Computed values

## orthorhombic strontium tin oxide (space group No. 62), Ag substituting for Sr, 1 in every 8 substituted
r2SCANh results
theoretical maximum bandgap in the neighbourhood of the Fermi energy: 2.108 eV
theoretical E$_{gap}$ (HOMO-LUMO): 1.103 eV
total spin magnetic moment of the cell: 1 μ_B
maximum site-projected spin moment: 0.394 μ_B
observed: undoped SrSnO3 (perovskite, Pnma): optical gap 4.06 eV

## lanthanum metal, (0001)-oriented slab, ca. 15 Å thick, outermost lanthanum exchanged for cerium
PBEsol results
spin polarisation in the vicinity of the Fermi level: 34.85 %
maximum site-projected spin moment: 0.772 μ_B

## trigonal Cs$_2$La$_2$SSe$_3$ (space group No. 156), As substituting for Se (site 2 of 3), dopant: As, 8.33%
r2SCAN results
total spin magnetic moment of the cell: 1 μ_B
maximum site-projected spin moment: 0.559 μ_B

## HgS (space group Pmmn), (100) surface, 6.3 Å film
HSE06 results
average nearest-neighbor distance ⟨d$_{NN}$⟩: 2.486 Å
slab thickness between the outermost nuclei: 4.425 Å
closest atom–atom distance: 2.440 Å

## triclinic CuAl$_7$ (space group No. 1), neutral vacant Al site (next to 8 Al and 4 Cu), 32-atom simulation cell
TM results
D(E) averaged from about 0.4 eV below to about 0.4 eV above E$_F$: 0.356 states/eV per atom

## delafossite CuInO2 (space group R-3m), Ru substituting for In, 1 in 7
BEEF-vdW results
total spin magnetic moment of the cell: 1.003 μ_B
maximum site-projected spin moment: 0.852 μ_B

## HfS (space group I41md), (100) surface, 11.8 Å film
BEEF-vdW results
E$_{vac}$ − E$_{CBM}$: 4.3 eV

## trigonal ZrP$_2$O$_6$F$_2$ (space group No. 164)
LDA results
remark: doubtful: it includes the strain energy of another functional's geometry
formation energy per atom: -3.1 eV/atom